DFT results

ZnHgIn2F10 (P-1) | PET-MAD-S 1.6 (machine-learned potential) | Voigt–Reuss–Hill shear modulus 17.98 GPa | Hill Young's modulus E_H 45.84 GPa | frequency of the highest optical mode at Γ in the computed cell 575.4 cm-1 | ν_H 0.275 | longitudinal wave velocity of the polycrystalline aggregate 3.182 km s⁻¹ | transverse sound velocity v_t of the polycrystalline aggregate 1.773 km s⁻¹
Ag4Zn2Si2Se5S3 (P1) | PBEsol | Voigt–Reuss–Hill shear modulus 19.58 GPa | Hill Young's modulus E_H 53.22 GPa | frequency of the highest optical mode at Γ in the computed cell 484.0 cm-1 | ΔH_mix relative to Ag2ZnSiS4 (Pc) and Ag2ZnSiSe4 (Pc) -1.427 meV per atom | ν_H 0.359 | longitudinal wave velocity of the polycrystalline aggregate 4.140 km s⁻¹
Nb3W2 (R-3m) | PET-OMAD-S (machine-learned potential) | Voigt–Reuss–Hill shear modulus 58.15 GPa | Hill Young's modulus E_H 158.8 GPa | elastic stiffness coefficient c11 272.9 GPa | elastic stiffness coefficient c12 159.4 GPa | elastic stiffness coefficient c13 161.5 GPa | elastic stiffness coefficient c33 263.9 GPa
Rb2Na2ThO4 (C2/m) | PBEsol | Voigt–Reuss–Hill shear modulus 22.23 GPa | Hill Young's modulus E_H 56.63 GPa | ν_H 0.274 | longitudinal wave velocity of the polycrystalline aggregate 3.817 km s⁻¹ | transverse sound velocity v_t of the polycrystalline aggregate 2.131 km s⁻¹
MgAl2SnO6 (R3) | MACE-MPA-0 (machine-learned potential) | Voigt–Reuss–Hill shear modulus 94.90 GPa | Hill Young's modulus E_H 241.7 GPa | elastic stiffness coefficient c11 336.2 GPa | elastic stiffness coefficient c12 136.8 GPa | elastic stiffness coefficient c13 87.46 GPa | elastic stiffness coefficient c33 311.3 GPa
Ca4CdTe5 (I4/mmm) | PET-OMAD-S (machine-learned potential) | Voigt–Reuss–Hill shear modulus 23.27 GPa | Hill Young's modulus E_H 58.30 GPa | elastic stiffness coefficient c11 70.05 GPa | elastic stiffness coefficient c12 33.45 GPa | elastic stiffness coefficient c13 15.67 GPa | elastic stiffness coefficient c33 83.65 GPa
Y2OS2 (Cmc21) | MACE-MPA-0+D3(BJ) (machine-learned potential) | Voigt–Reuss–Hill shear modulus 44.72 GPa | Hill Young's modulus E_H 115.4 GPa | ν_H 0.290 | longitudinal wave velocity of the polycrystalline aggregate 5.823 km s⁻¹ | transverse sound velocity v_t of the polycrystalline aggregate 3.164 km s⁻¹ | θ_D from elastic constants 392.6 K
LaY3Rh4 (Cm) | MACE-MPA-0 (machine-learned potential) | Voigt–Reuss–Hill shear modulus 26.32 GPa | Hill Young's modulus E_H 71.80 GPa | frequency of the highest optical mode at Γ in the computed cell 157.8 cm-1 | ΔH_mix relative to LaRh (Cmcm) and YRh (Cmcm) 5.411 meV per atom | ν_H 0.364 | longitudinal wave velocity of the polycrystalline aggregate 4.018 km s⁻¹
Pt2AgGa2 (P-3m1) | PET-OMat-S (machine-learned potential) | Voigt–Reuss–Hill shear modulus 19.34 GPa | Hill Young's modulus E_H 55.14 GPa | elastic stiffness coefficient c11 154.7 GPa | elastic stiffness coefficient c12 112.8 GPa | elastic stiffness coefficient c13 103.8 GPa | elastic stiffness coefficient c33 166.3 GPa
Sr2Pt3Sn (R-3m) | PET-OMat-S (machine-learned potential) | Voigt–Reuss–Hill shear modulus 39.14 GPa | Hill Young's modulus E_H 103.2 GPa | elastic stiffness coefficient c11 157.1 GPa | elastic stiffness coefficient c12 55.92 GPa | elastic stiffness coefficient c13 64.83 GPa | elastic stiffness coefficient c33 168.1 GPa
MgMnNi4Au2N2 (I4/mmm) | HSE06 (remark: not the ground state; doubtful) | Voigt–Reuss–Hill shear modulus 71.15 GPa | Hill Young's modulus E_H 184.8 GPa | frequency of the highest optical mode at Γ in the computed cell 653.4 cm-1 | ΔH_mix relative to MgNi2AuN (P4/mmm) and MnNi2AuN (P4/mmm) -38.16 meV per atom | ν_H 0.299 | longitudinal wave velocity of the polycrystalline aggregate 4.951 km s⁻¹
In6PSb2As3 (C2) | PBEsol | Voigt–Reuss–Hill shear modulus 24.62 GPa | Hill Young's modulus E_H 63.81 GPa | frequency of the highest optical mode at Γ in the computed cell 287.8 cm-1 | ΔH_mix relative to In6PAs5 (C222) and In6PSb5 (C222) 11.07 meV per atom | ν_H 0.296 | empirically predicted hardness H_V 3.718 GPa
Hf2Ta3NbC4 (C2) | PET-OMAD-S (machine-learned potential) | Voigt–Reuss–Hill shear modulus 142.5 GPa | Hill Young's modulus E_H 349.9 GPa | frequency of the highest optical mode at Γ in the computed cell 686.1 cm-1 | ΔH_mix relative to HfNb2C2 (Immm) and HfTa2C2 (Immm) -1.860 meV per atom | ν_H 0.228 | longitudinal wave velocity of the polycrystalline aggregate 5.609 km s⁻¹
MgCdHg2Te4 (P-42m) | vdW-DF3-opt2 | Voigt–Reuss–Hill shear modulus 11.99 GPa | Hill Young's modulus E_H 32.51 GPa | elastic stiffness coefficient c11 47.35 GPa | elastic stiffness coefficient c12 33.12 GPa | elastic stiffness coefficient c13 32.78 GPa
AlGaV2O8 (Cm) | HSE12 | Voigt–Reuss–Hill shear modulus 74.54 GPa | Hill Young's modulus E_H 193.0 GPa | frequency of the highest optical mode at Γ in the computed cell 1036 cm-1 | ΔH_mix relative to AlVO4 (C2/m) and GaVO4 (C2/m) 5.567 meV per atom | ν_H 0.295 | longitudinal wave velocity of the polycrystalline aggregate 7.848 km s⁻¹
Pb3Ge5 (Pmm2) | SevenNet-l3i5 (machine-learned potential) | Voigt–Reuss–Hill shear modulus 10.26 GPa | Hill Young's modulus E_H 28.76 GPa | ν_H 0.401 | longitudinal wave velocity of the polycrystalline aggregate 3.045 km s⁻¹ | transverse sound velocity v_t of the polycrystalline aggregate 1.236 km s⁻¹ | θ_D from elastic constants 133.4 K
FrK3Br4 (Cmmm) | PET-MAD-S 1.6 (machine-learned potential) | Voigt–Reuss–Hill shear modulus 7.31 GPa | Hill Young's modulus E_H 18.35 GPa | ν_H 0.255 | longitudinal wave velocity of the polycrystalline aggregate 2.565 km s⁻¹ | transverse sound velocity v_t of the polycrystalline aggregate 1.472 km s⁻¹ | θ_D from elastic constants 141.7 K
ZnHgSn2As4 (I-4) | LDA | Voigt–Reuss–Hill shear modulus 30.64 GPa | Hill Young's modulus E_H 78.97 GPa | frequency of the highest optical mode at Γ in the computed cell 238.0 cm-1 | ΔH_mix relative to HgSnAs2 (I-42d) and ZnSnAs2 (I-42d) 4.604 meV per atom | ν_H 0.289 | longitudinal wave velocity of the polycrystalline aggregate 3.992 km s⁻¹
K2FCl (R-3m) | PBEsol | Voigt–Reuss–Hill shear modulus 12.57 GPa | Hill Young's modulus E_H 32.09 GPa | elastic stiffness coefficient c11 37.91 GPa | elastic stiffness coefficient c12 15.87 GPa | elastic stiffness coefficient c13 17.42 GPa
Ta10NiPt (C2/m) | EAM (force field) | Voigt–Reuss–Hill shear modulus 55.24 GPa | Hill Young's modulus E_H 149.8 GPa | frequency of the highest optical mode at Γ in the computed cell 170.8 cm-1 | ν_H 0.356 | longitudinal wave velocity of the polycrystalline aggregate 3.881 km s⁻¹ | transverse sound velocity v_t of the polycrystalline aggregate 1.834 km s⁻¹
Na2AgAuTe2 (P-6m2) | MACE-MPA-0 (machine-learned potential) | Voigt–Reuss–Hill shear modulus 9.11 GPa | Hill Young's modulus E_H 24.81 GPa | elastic stiffness coefficient c11 80.81 GPa | elastic stiffness coefficient c12 54.87 GPa | elastic stiffness coefficient c13 13.06 GPa | elastic stiffness coefficient c33 22.43 GPa
Ge2Bi2S2Te3 (R3m) | rVV10 | Voigt–Reuss–Hill shear modulus 15.08 GPa | Hill Young's modulus E_H 39.41 GPa | elastic stiffness coefficient c11 62.81 GPa | elastic stiffness coefficient c12 29.88 GPa | elastic stiffness coefficient c13 23.83 GPa
SrMgTi2O6 (Fm-3m) | MACE-MPA-0+D3(BJ) (machine-learned potential) | Voigt–Reuss–Hill shear modulus 98.38 GPa | Hill Young's modulus E_H 250.9 GPa | frequency of the highest optical mode at Γ in the computed cell 884.8 cm-1 | ν_H 0.275 | longitudinal wave velocity of the polycrystalline aggregate 8.546 km s⁻¹ | transverse sound velocity v_t of the polycrystalline aggregate 4.759 km s⁻¹
TlTaF6 (R-3m) | SevenNet-l3i5 (machine-learned potential) | Voigt–Reuss–Hill shear modulus 4.85 GPa | Hill Young's modulus E_H 13.19 GPa | elastic stiffness coefficient c11 31.41 GPa | elastic stiffness coefficient c12 18.10 GPa | elastic stiffness coefficient c13 10.08 GPa | elastic stiffness coefficient c33 15.80 GPa